* Na4TlI5 (Immm), (010) surface, 13.2 Å film: HSE calculated minimum direct band gap 4.225 eV
* cesium thorium iodide Cs2ThI6 (P-3m1), (0001) surface, 6.8 Å thin film: HSE calculated minimum direct band gap 4.273 eV
* calcium aluminum selenide CaAl2Se4, (100)-cut slab, ≈7-Å-thick layer, indices in the ordered crystal's lattice basis: HSE calculated minimum direct band gap 3.951 eV
* strontium mercury germanide Sr2HgGe (Fm-3m): HSE calculated minimum direct band gap 0.398 eV
* radium cadmium phosphide RaCd2P2 (P-3m1), (11-20) surface, 4.4 Å thin film: HSE calculated minimum direct band gap 1.509 eV
* YInSe3 (P21/m), (010) surface, 8.3 Å film: GW (G0W0 from PBE) calculated minimum direct band gap 3.268 eV
* InAl2Sb3 (Imm2), (010) surface, 13.3 Å film: r²SCAN calculated minimum direct band gap 1.496 eV
* In4PAsSb2 (P3m1), (11-20) surface, 8.8 Å film: GGA-PBEsol calculated minimum direct band gap 1.040 eV
* barium gold copper arsenide Ba2AuCuAs2 (P-6m2), (11-20) surface, 11.0 Å thin film: SG4 (remark: doubtful: the gap is so narrow that the bands may be crossed or inverted) calculated minimum direct band gap 0.120 eV
* cesium lead bromide CsPbBr3 (Cmcm), (100) surface, 6.7 Å thin film: LDA calculated minimum direct band gap 1.329 eV
* TiP2O6F2 (P-3), two-dimensional structure, number of layers: 2: rVV10 calculated minimum direct band gap 3.147 eV
* SrScAgSSe2(110) (Cmcm), 7.7 Å thin film: GGA-PBEsol calculated minimum direct band gap 1.681 eV
* Pb5Se4Te (Immm), (010) surface, 9.3 Å film: LDA calculated minimum direct band gap 0.735 eV
* vanadium molybdenum niobium sulfide VMoNbS6 (Cm), two-dimensional structure, number of layers: 1: optB88-vdW (remark: doubtful: the gap is so narrow that the bands may be crossed or inverted) calculated minimum direct band gap 0.155 eV
* Li2HgSiSe4 (I-42m), (100) surface, 11.4 Å film: LDA calculated minimum direct band gap 1.119 eV
* PtSSe (R-3m), sheet, 1 layer: r2SCAN+D3(BJ) calculated minimum direct band gap 1.915 eV
* MgCd2S2Te(11-20) (P3m1), 6.4 Å thin film: r²SCAN calculated minimum direct band gap 2.205 eV
* MgBiS2Br (C2/m): GGA-PBEsol calculated minimum direct band gap 2.336 eV
* Hf2Se3Te (Pm): HSE06+D3 calculated minimum direct band gap 0.685 eV
* yttrium scandium nitride YScN2 (I4_1/amd): r²SCAN calculated minimum direct band gap 0.462 eV
* ordered AlP0.25As0.5Sb0.25(100) (I-42m), 8.6 Å thin film: HSE calculated minimum direct band gap 0.725 eV
* In3AsSSe2(100) (Pmn2_1), 8.2 Å thin film: r²SCAN calculated minimum direct band gap 1.455 eV
* potassium tin hydride KSnH (P2_1/m): HSE calculated minimum direct band gap 0.866 eV
* cobalt iodide CoI3 (R-3), two-dimensional structure, number of layers: 2: GW (G0W0 from r2SCAN) calculated minimum direct band gap 2.405 eV
* barium copper antimonide BaCuSb (P6_3/mmc), (11-20) surface, 9.1 Å thin film: GGA-PBEsol calculated minimum direct band gap 0.652 eV
* BaAlSnH (P3m1): HSE calculated minimum direct band gap 1.638 eV, harmonic average of the effective mass of holes over crystal directions 0.216 m_e
* FrGaSSe (P-1), (100) surface, 11.1 Å film: HSE calculated minimum direct band gap 3.351 eV
* ZnAl4As4Se(11-20) (R3m), 8.0 Å thin film: HSE calculated minimum direct band gap 2.115 eV
* PbTe2 (Pnnm), (001) surface, 9.5 Å film: HSE calculated minimum direct band gap 1.216 eV
* rubidium lithium zinc oxide RbLiZnO2 (I-4m2), (100) surface, 7.0 Å thin film: HISS calculated minimum direct band gap 3.804 eV
* yttrium oxide Y2O3, (001)-cut slab, film thickness ~13 Å: HISS calculated minimum direct band gap 4.070 eV
* Li2HfBr6 (P-31m), sheet, 1 layer: HSE06+D3 calculated minimum direct band gap 4.665 eV